Compound & Case & Theory & Remark & Result \\
\hline
amorphous InGaZnO4 of low density (5.24 g/cm³) & In atom (bonded to 5 O at 2.05 to 2.38 Å), defect-free, quenched sample 2 & LAK on r2SCAN geometries & such values missed their lab check, which had only other elements; a learned potential made the glass & C_Q (e²qQ/h) of ¹¹⁵In -225 MHz \\
amorphous In-Ga-Zn oxide (In:Ga:Zn = 2:1:1) & In atom (bonded to 6 O; 3.02 Å from the defect) at interstitial H (charge -1; as H on metal; nearest metals Ga at 1.9 Å, In at 2.0 Å, Zn at 2.5 Å, In at 3.0 Å and In at 3.1 Å) & HSE06 on r2SCAN geometries & such values missed their lab check, which had only other elements; a learned potential made the glass; usually not the lowest form at this charge & C_Q (e²qQ/h) of ¹¹⁵In -248 MHz \\
amorphous InGaZnO_x (In/Ga/Zn molar ratio 4/2/3) & In atom (bonded to 5 O; 3.75 Å from the defect) at interstitial H (charge +1; as a hydroxyl; nearest metals Zn at 2.4 Å, In at 2.5 Å, Zn at 2.5 Å, In at 2.6 Å and In at 2.6 Å) & r²SCAN & such values missed their lab check, which had only other elements; a learned potential made the glass; the sign means little, as η is near 1 & C_Q (e²qQ/h) of ¹¹⁵In -176 MHz; EFG asymmetry parameter η 0.90 \\
amorphous InGaZnO_x (In/Ga/Zn molar ratio 2/2/1) & In atom (bonded to 5 O; 2.70 Å from the defect) at interstitial H (charge -1; as a hydroxyl; nearest metals Ga at 2.3 Å, In at 2.7 Å, Ga at 2.9 Å, In at 2.9 Å and Ga at 2.9 Å) & LAK on r2SCAN geometries & such values missed their lab check, which had only other elements; a learned potential made the glass; metals trap two of the electrons, and in HSE06 such forms are almost never as stable as charge +1 & C_Q (e²qQ/h) of ¹¹⁵In -294 MHz \\
amorphous InGaZnO_x (In/Ga/Zn molar ratio 2/3/1) & In atom (bonded to 6 O; 2.12 Å from the defect) at an O vacancy (charge +2; the missing O was bonded to 1 In and 2 Ga; nearest metals In at 2.1 Å, Ga at 2.3 Å, Ga at 2.5 Å, Ga at 2.6 Å and Ga at 3.5 Å) & r²SCAN & such values missed their lab check, which had only other elements; a learned potential made the glass & C_Q (e²qQ/h) of ¹¹⁵In 350 MHz; EFG asymmetry parameter η 0.05 \\
amorphous In-Ga-Zn oxide (In:Ga:Zn = 10:1:1) & In atom (bonded to 5 O; 3.45 Å from the defect) at an O vacancy holding two H (charge 0; as two H on metals; the missing O was bonded to 3 In; nearest metals In at 1.7 Å, In at 2.3 Å, In at 2.3 Å, In at 3.1 Å and In at 3.6 Å) & r²SCAN & such values missed their lab check, which had only other elements; a learned potential made the glass & C_Q (e²qQ/h) of ¹¹⁵In -253 MHz; EFG asymmetry parameter η 0.56 \\